Calculated properties

According to r2SCAN, NbCr2Pt8 (Immm) has a DOS at the Fermi level (SOC included) of 0.47 per eV per atom and an E_coh with spin-orbit coupling of 5.35 eV atom⁻¹.